DFT results

We ran PET-MAD-S 1.6+D3(BJ) (machine-learned potential) on Rh3P3I5F [P31m] and found that its bulk modulus is 38 GPa.